revPBE run on PNbS4(100) surface (I-4, No. 82), 8.4 Å film (remark: doubtful: the cells may differ in a second way, such as a distortion that only some of them made, so their differences needn't come from the stated change) finished: theoretical lowest direct bandgap = 0.572 eV